- amorphous InGaZnO4, O atom (bonded to 1 In, 1 Ga and 2 Zn; 2.75 Å from the defect) at interstitial H (charge -1; as H on metal; nearest metals Ga at 1.6 Å, Zn at 2.0 Å, Ga at 2.8 Å, In at 3.0 Å and Ga at 3.3 Å): r²SCAN (remark: not checked against measurements; a learned potential made the glass; usually not the lowest form at this charge; includes a lasting rearrangement of the glass; without the cell's charged background, about 0.2 eV higher per unit of positive charge; with the core hole its sign may differ) ΔE_B(O 1s, initial state) with respect to the pristine-film O average 0.02 eV, initial-state chemical shift of the O 1s XPS binding energy from the same atom's defect-free value 0.11 eV
- Hf(NEtMe)4 adsorbed on amorphous SiO2 with 2.1 OSiMe3 and 2.1 OH per nm², coverage 0.69 per nm², intact: r2SCAN+rVV10 (remark: one small patch, and a learned potential made the glass; the surface is metastable, as it has a lower form) net Bader charge of the adsorbate 0.02 e, adsorption-induced vacuum level shift 0.17 eV